Calculated properties

Calculations on ZrSe2Br2 (C2/m) with r2SCAN+rVV10 yield a volume of 27.5 Å³ per atom.

Calculations on tetragonal RhRuNbGe (I$\bar{4}$m2, tetragonal) with DFT (r2SCAN) yield a magnitude of C$_Q$(Ge) of 18.9 MHz and a highest pure quadrupole resonance frequency of germanium of 3.14 MHz.

With r2SCAN+U, we obtain for trigonal NiCu$_2$Rb$_3$F$_9$ (P$\bar{3}$m1, trigonal) a Cu–F nearest-neighbor distance of 2.03 Å, a Ni–F nearest-neighbor distance of 2.03 Å and a Rb–F nearest-neighbor distance of 2.87 Å.

With r2SCAN+U, we obtain for Cs5NpO5 (C2/m) a Bader volume averaged over Cs sites of 49.5 Å^3, a Bader volume averaged over Np sites of 13.9 Å^3 and a Bader volume averaged over O sites of 16.5 Å^3.

With DFT (r2SCAN), we obtain for TaRh2Cu (P4/mmm) a principal component of the electric field gradient at the copper site of -3.07 ×10²¹ V/m², an asymmetry parameter of the electric field gradient at Cu of 0.00, a magnitude of C$_Q$(Cu) of 16.4 MHz and a highest pure quadrupole resonance frequency of copper of 8.18 MHz.

With r2SCAN+rVV10, we obtain for Na3CePu2Se6 (C2/m) a volume of 26.7 Å³ per atom.

With r2SCAN+U, we obtain for Na2Co(CO3)2 (P-1) a n(Co 3d) per atom summed over filled states of 7.2, a VBM-referenced center of mass of the occupied Co 3d partial DOS of -2.48 eV, a n(C 2p) per atom summed over filled states of 1.4, a VBM-referenced center of mass of the occupied C 2p partial DOS of -6.62 eV, a n(O 2p) per atom summed over filled states of 4.9 and a VBM-referenced center of mass of the occupied O 2p partial DOS of -3.73 eV.

Calculations on monoclinic Ag$_4$Sr$_3$Ba$_2$ (P2$_1$/c, monoclinic) with DFT (r2SCAN) yield a Bader volume averaged over Ba sites of 34.8 Å^3, a Bader volume averaged over Sr sites of 24.2 Å^3 and a Bader volume averaged over Ag sites of 44.4 Å^3.

With r2SCAN+rVV10, we obtain for rhombohedral Pb$_2$SbBr (R$\bar{3}$m, rhombohedral) a ΔE$_f$ of -0.43 eV atom⁻¹.

Calculations on MgPt6Bi (P4/mmm) with DFT (r2SCAN) yield a volume-normalised absorption cross-section of a small spherical particle in water over 400–700 nm of 9.2 μm²/μm³ and a volume-normalised absorption cross-section of a small spherical particle in water over 700–1350 nm of 2.8 μm²/μm³.

Calculations on monoclinic AgFeSc$_4$ (C2/c, monoclinic) with DFT (r2SCAN) yield a Sc–Fe nearest-neighbor distance of 2.57 Å and a Sc–Ag nearest-neighbor distance of 2.85 Å.

Calculations on monoclinic SnY$_6$As$_3$S$_2$ (C2/m, monoclinic) with DFT (r2SCAN) yield a ⟨q$_{Bader}$⟩(Y) of 1.78 e, a ⟨q$_{Bader}$⟩(Sn) of -1.85 e, a ⟨q$_{Bader}$⟩(As) of -1.90 e and a ⟨q$_{Bader}$⟩(S) of -1.57 e.